Simulation summary

Mo interstitial migration in tantalum nitride (TaN) (space group P-62m, #189) was studied in PBEsol on r²SCAN geometries (remark: not checked against measurements; a lower path may be missing), where its migration barrier (within the (001) plane) equals 1.96 eV and its upper bound on the migration barrier (in all three dimensions) equals 2.23 eV.

Within r2SCAN, Ir migration by the interstitial mechanism in WSi2 (space group I4/mmm) (remark: not checked against measurements) is found to have a migration barrier (within the (001) plane) of 3.64 eV and a upper bound on the migration barrier (in all three dimensions) of 4.11 eV.

diffusion of the pair of substitutional Mg and a vacancy on Si sites along the (114)[1-10] symmetric tilt grain boundary in C11b MoSi2 was studied in RPBE (remark: not checked against measurements), where its migration barrier (along [1-10]) equals 2.45 eV, its migration barrier (along [22-1]) equals 4.61 eV and its migration barrier in the easiest direction minus the bulk's equals 1.67 eV.

Within r2SCAN, Rh migration by the vacancy mechanism in TaC (space group Fm-3m) (on C's site, paired with a vacancy of C) (remark: not checked against measurements; activation energies built on it missed their lab check) is found to have a migration barrier (in all three dimensions) of 3.09 eV and a top of the highest hop in which the guest moves (above the lowest guest-vacancy pair) of 2.09 eV.

diffusion of the pair of substitutional Ru and a vacancy on Al sites along the Σ5 (310)[001] symmetric tilt grain boundary in CsCl-type RhAl was studied in RPBE (remark: not checked against measurements; a path might leave an antisite behind; not relaxed in its magnetic state), where its migration barrier (along [1-30]) equals 4.00 eV.

Within PBEsol, diffusion of the pair of substitutional P and a vacancy on Si sites along the Σ5 (310)[001] symmetric tilt grain boundary in fluorite NiSi2 (remark: not checked against measurements; a lower path may exist) is found to have a migration barrier (along [001]) of 1.58 eV, a migration barrier (along [1-30]) of 1.88 eV, a migration barrier in the easiest direction minus the bulk's of 0.26 eV and a migration barrier in the easiest direction minus the bulk's, plus the segregation energy of -0.37 eV.

Within PBEsol on r²SCAN geometries, Ir migration by the interstitial mechanism in MoC (space group P-6m2) (remark: not checked against measurements) is found to have a migration barrier (within the (001) plane) of 1.27 eV, a upper bound on the migration barrier (in all three dimensions) of 3.35 eV, a solution energy at the highest saddle (against bulk Ir) of 10.84 eV, an energy of the true interstitial above the lowest form, where it takes a host atom's site of 0.44 eV and a migration barrier as a true interstitial, never resting on a host atom's site of 4.76 eV.